Calculated properties

Crystal & Symmetry & System & Functional & Remark & Highest Γ-point phonon frequency [cm-1] \\
\hline
CdPb$_2$S$_3$ & Immm & ε$_{biax}$ = +1.6% in the (001) plane & r2SCAN & without LO-TO splitting & 232 \\
SnCdTe$_2$ & P3m1 & ε$_{biax}$ = +3% in the (0001) plane & LDA & without LO-TO splitting & 174 \\
Y$_4$AsP$_2$Te & Cmmm & using the Sc$_4$AsP$_2$Te cell parameters & HSE06 & without LO-TO splitting & 339 \\
MgNiTh2N4 & Pmm2 & - & MACE-MPA-0 (machine-learned potential) & doubtful: it relaxed to a cell whose proportions differ from the given one's by over 8%; without LO-TO splitting & 551 \\
PbZrO$_3$ & P2$_1$/m & 12 GPa & r2SCAN & without LO-TO splitting & 691 \\
Pt2Cu3 & C2/m & - & PBEsol & without LO-TO splitting & 220 \\
TiNb$_3$B$_4$ & Cm & - & PET-OMat-S (machine-learned potential) & without LO-TO splitting & 642 \\
W$_3$MoS$_3$Se$_5$ & P3m1 & ε$_{biax}$ = +2% in the (0001) plane & PET-OMAD-S+D3(BJ) (machine-learned potential) & without LO-TO splitting & 409 \\